[WC] silicon carbide (P3m1), +2% strain applied along the [1-100] axis: computed E_g (direct) = 2.074 eV [expt.: unstrained SiC (3C, F-43m): smallest direct gap = 6.0 eV (298 K)]
[HSE06@PBE] indium phosphide, pressure: 1.5 GPa: computed E_g (direct) = 1.465 eV [expt.: InP (zincblende, F-43m) at ambient pressure: band gap = 1.34 eV (300 K, direct)]